First-principles data

cubic Al (space group Fm3̄m), substitutional Cu-Ti pair (both on Al sites), separated by 4.85 Å, their lattice sites by 4.88 Å, 2 host atoms adjacent to both, 108-site supercell by DFT (r2SCAN) → shortest Ti-Al interatomic distance 2.80 Å, offset Δr(Ti) from the lattice site 0.01 Å